Calculated properties

the intermediate species in Zr–O bond rupture via NH3 attack on Zr(OH)3-OZr(OH)3 (a molecular model of ZrO2) in aqueous medium (3 further explicit waters, etchant at 1 mol/L, a path on which the metal first binds the new group; at this point: with the bond whole and a new group other than water on the metal) was studied in ωB97M-V/SMD//B3LYP-D4, where its Zr-O Wiberg bond order (bond to the leaving group) equals 0.41, its intrinsic atomic orbital charge on the central Zr equals 1.70 e, its intrinsic atomic orbital charge on the leaving O equals -0.83 e and its Zr-N Wiberg bond order (new bond) equals 0.31.

Within ωB97M-V/SMD//B3LYP-D4, the transition state in the aqueous cleavage of the Zr-O bond of ZrF3-OZr(OH)3 (a cluster model of ZrO2) by OH⁻ (3 further explicit waters, etchant at 1 mol/L, hydrolysis; at this point: Zr-O breaks) is found to have a Zr-O Wiberg bond order (bond to the leaving group) of 0.04, an intrinsic atomic orbital charge on the central Zr of 1.85 e and an intrinsic atomic orbital charge on the leaving O of -0.88 e.

transition state 2 for aqueous-phase rupture of the Zr–O bond by Cl⁻ in a Zr(OH)3-OZr(OH)3 cluster representing ZrO2 (3 further explicit waters, etchant at 1 mol/L, a path on which the metal first binds the new group; at this point: Zr-O breaks) was studied in ωB97M-V/SMD//B3LYP-D4, where its Zr-O Wiberg bond order (bond to the leaving group) equals 0.06, its intrinsic atomic orbital charge on the central Zr equals 1.68 e and its intrinsic atomic orbital charge on the leaving O equals -0.87 e.

Within ωB97M-V/SMD//B3LYP-D4, the first intermediate in the aqueous cleavage of the Zr-O bond of Zr(OH)2F-OZr(OH)3 (a cluster model of ZrO2) by HF with H3O⁺ (3 further explicit waters, etchant at 1 mol/L, its parts already together, a path on which the metal first binds the new group; at this point: with the bond whole and a new group other than water on the metal) is found to have a Zr-O Wiberg bond order (bond to the leaving group) of 0.72, an intrinsic atomic orbital charge on the central Zr of 1.78 e and an intrinsic atomic orbital charge on the leaving O of -0.80 e.

Within ωB97M-V/SMD//B3LYP-D4, the Zr(OH)2F–OZr(OH)3 molecule in water (before any attack on the bond shown by the dash) is found to have a Zr-O Wiberg bond order (bond to the leaving group) of 0.92, an intrinsic atomic orbital charge on the central Zr of 1.89 e, an intrinsic atomic orbital charge on the leaving O of -0.83 e, a HOMO energy of -11.000 eV and a LUMO energy (may be a diffuse state) of 0.505 eV.

the first transition state in the aqueous cleavage of the Zr-O bond of Zr(OH)3-OSi(OH)3 (a cluster model of a silicate of Zr) by H2O2 (keeping its O-O bond) (3 further explicit waters, etchant at 1 mol/L, a path on which the metal first binds the new group; at this point: Zr-O forms) was studied in ωB97M-V/SMD//B3LYP-D4, where its Zr-O Wiberg bond order (bond to the leaving group) equals 0.80, its intrinsic atomic orbital charge on the central Zr equals 1.79 e, its intrinsic atomic orbital charge on the leaving O equals -0.94 e and its Zr-O Wiberg bond order (forming bond) equals 0.07.